Simulation summary

Q: What does HSEsol give for VRh2Pt (P4/mmm)?
A: The calculated energy band gap is 0.0 eV.